| formula | case | theory | remark | result |
|---|---|---|---|---|
| reaction Cu(hfac)(vtms)* → Cu(hfac)* + vtms* on Al-terminated θ-CuAl2(001) precovered with 5.5 C2H5 per nm² | 1.83 nm² cell, hfac: hexafluoroacetylacetonate, vtms: vinyltrimethylsilane, SiC5H12 | rev-vdW-DF2 | this method missed its lab check on clean surfaces' barriers; the surface itself rearranges; no saddle was found on the path | energy of the highest point on the proposed path relative to the gas-phase reactant 0.38 eV |
| decomposition of adsorbed Ru(PF₃)₄ to adsorbed Ru(PF₃)₃ and adsorbed PF₃ on Al/Ru-terminated RuAl(110) | - | harmonic transition-state theory on RPBE//rev-vdW-DF2 | - | log10 k_f(200 °C) in s⁻¹ 9.4; log10 k_f(300 °C) in s⁻¹ 10.0; log10 k_f(400 °C) in s⁻¹ 10.5; 300 °C reverse rate constant per site at unit coverages, log10(k/s⁻¹) -2.5 |